{"compound": "PbHgS2", "space_group": "#140", "method": "PBE0", "calculated smallest direct gap [eV]": 1.059}
{"compound": "matlockite-type BaFCl", "space_group": "#129", "system": "pressure: 1 GPa", "method": "r2SCAN", "calculated smallest direct gap [eV]": 5.926}